{"compound": "Cr2Mn", "space_group": "Cmcm", "method": "MEAM (force field)", "remark": "without LO-TO splitting", "highest Γ-point phonon frequency [cm-1]": 246}
{"compound": "EuOH", "space_group": "R-3m", "system": "biaxial ε_∥ = -3%, (0001) plane", "method": "GGA-PBEsol", "remark": "without LO-TO splitting", "highest Γ-point phonon frequency [cm-1]": 954}